Computed values

Q: What does SevenNet-l3i5 (machine-learned potential) give for Ir1 Pd1 Ti6 (space group P-6m2, No. 187)?
A: The lowest optical phonon at the zone centre (negative if imaginary) is 12.15 cm⁻¹.